Computed values

DFT-LDA predicts that TiZr<sub>2</sub> [I4/mmm] has a density of electronic states g(E) within roughly 0.2 eV on either side of the Fermi level of 1.413 states/eV per atom and an average band velocity magnitude at E<sub>F</sub> of 2.750 10⁵ m/s.
PET-OMat-S (machine-learned potential) predicts that MgCd<sub>4</sub>Te<sub>5</sub> [I-4m2] (-1% isotropic strain within the (001) plane) (remark: without LO-TO splitting) has a maximum zone-center phonon frequency (no LO-TO splitting) of 262 1/cm.
r2SCAN meta-GGA gives CdHg<sub>2</sub>Zn<sub>3</sub>Te<sub>6</sub> [P3m1] an effective mass of electrons of 0.05 m_e.
MS2 gives ScRhAu<sub>2</sub> [I4/mmm] a density of electronic states g(E) within roughly 0.2 eV on either side of the Fermi level of 0.388 states/eV per atom and an average band velocity magnitude at E<sub>F</sub> of 3.640 10⁵ m/s.